Calculated properties

Compound & Symmetry & Case & Method & Remark & Result \\
\hline
the reaction TiI4(g) + 6 SiH2Cl2(g) → TiSi2(s) + 4 SiHCl3(g) + 2 H2(g) + 4 HI(g) & - & - & ωB97M-V with measured sublimation enthalpies and rev-vdW-DF2's formation energy of the solid & this method missed its lab check & reaction enthalpy at 298 K 0.88 eV \\
zirconium orthosilicate & I4$_1$/amd, no. 141 & gallium dopant on a silicon site (GaSi) & HSE06 & the carriers may be the host's own; a charge may not be stable; the host's gap may be too narrow; not checked against measurements & transition level above valence band (+1/0) 0.32 eV; transition level below conduction band (+1/0) 6.14 eV \\
splitting of CH$_2$CHCH* into C$_2$H$_2$* + CH$_2$* on the mixed cobalt/silicon-terminated CoSi$_2$(110) surface & - & - & r2SCAN+rVV10//rev-vdW-DF2 & the same calculation in rev-vdW-DF2 missed its lab check & activation barrier from the adsorbed reactant 1.18 eV \\
gaseous W(OH)4Br & - & - & ωB97X-D3(BJ) & - & dipole moment 0.25 D \\
amorphous indium gallium zinc oxide with an atomic ratio of In:Ga:Zn = 2:3:1 & - & O atom (bonded to 1 In and 2 Ga; 3.24 Å from the defect) at interstitial H (charge +1; as a hydroxyl; nearest metals Ga at 2.5 Å, Zn at 2.6 Å, Zn at 2.8 Å, In at 2.9 Å and In at 2.9 Å) & r²SCAN & such values missed their lab check; a learned potential made the glass & quadrupole coupling C_Q of ¹⁷O 5.88 MHz; field-gradient asymmetry η 0.18 \\
monoclinic zirconium dioxide & P2$_1$/c, no. 14 & platinum dopant on a zirconium site (PtZr), charge -3, spin 1/2, about C1 symmetry, nucleus: Pt with 4 O at 2.02 to 2.33 Å and 1 Zr at 2.79 Å, part of the defect and with the most spin & r2SCAN on HSE06 geometries & transition-metal guests' couplings missed their lab check; this charge is never the stable one; much of the isotropic part may be the PAW potential's error; the orbital term is left out, and may be large; in a test radical the isotropic part was over 25% off the all-electron value & isotropic ¹⁹⁵Pt hyperfine coupling a 1079 MHz \\
a-Co$_{65}$Mo$_{35}$ & - & melt-quenched, ferromagnetic initial moments & r2SCAN on PBEsol geometries & this functional tends to overestimate metals' moments; a learned potential made the glass & density of states at the Fermi level 0.98 states/(eV atom) \\
indium gallium oxide (amorphous, 1 In per 5 Ga) & - & Ga atom (bonded to 6 O at 1.93 to 2.04 Å), pristine, quenched model 7 & r²SCAN & such values missed their lab check; a learned potential made the glass & quadrupole coupling C_Q of ⁷¹Ga -4.0 MHz; field-gradient asymmetry η 0.76 \\
SiH$_2$Cl$_2$ adsorbed on unpassivated 4H-SiC(11$\bar{2}$0) & - & molecularly adsorbed at 0.93 per nm² & r2SCAN+rVV10 & at best metastable, as a reacted form is lower in r2SCAN+rVV10 & shortest bond from adsorbate H to surface Si 1.83 Å; largest change in Si-H bond length on adsorption 0.041 Å; largest change in Si-Cl bond length on adsorption -0.010 Å \\
Ge(100)-(2×1), with one SH and one H on each dimer, and every SH on the same side of the row & - & band of the Ge-S stretch of SH bonded to Ge (2 modes per cell) at the reacting site before the step S-H* + MoO2Cl2 → S-MoO2Cl* + HCl, 1.3 nm² cell & GGA-PBEsol & - & mean length of the stretching bonds 2.243 Å \\
aqueous-phase H$_2$O$_2$ oxidation of the Si-H bond in SiH(OH)$_2$-H & - & concerted oxidation with 3 additional explicit waters, etchant concentration 1 mol L⁻¹ & r2SCAN-D4/SMD//B3LYP-D4 & this method missed its lab check & Gibbs energy of the reactant complex relative to the separated reactants (25 °C) 14.4 kJ/mol; Gibbs energy of the transition state relative to the separated reactants (Si-O forms, H-O forms, Si-H breaks and O-O breaks, 25 °C) 83.7 kJ/mol; Gibbs energy of the product complex relative to the separated reactants (25 °C) -442.1 kJ/mol \\
the reaction NO* → N* + O* on Al-terminated NiAl(100) & - & - & rev-vdW-DF2 & - & N-O distance in the transition state (breaking bond) 1.77 Å; magnitude of the transition state's imaginary frequency (rigid slab) 400 cm-1; net Bader charge on the adsorbate in the transition state -2.62 e; zero-point correction to the forward barrier -0.03 eV \\